First-principles data

compound; case; theory; remark; result
clean Ru(0001); inhibitor layer of diethyl disulfide (bound by Et2S2 → 2 C2H5S*), 1.57 nm² supercell; r2SCAN+rVV10; this method missed its lab check on layers' densities and losses; "reaction energy per added molecule from 0 to 0.6 per nm² -5.51 eV; reaction energy per added molecule from 0.6 to 1.3 per nm² -5.22 eV; reaction energy per added molecule from 1.3 to 1.9 per nm² -5.08 eV; reaction energy per added molecule from 1.9 to 2.5 per nm² -4.14 eV; reaction energy per added molecule from 2.5 to 3.2 per nm² -2.22 eV"
SiH2I2 adsorbed on a free monolayer of MoS2; coverage 0.72 per nm², intact; r2SCAN+rVV10; not checked against measurements; E_slab+ads − E_slab − E_ads,free -0.43 eV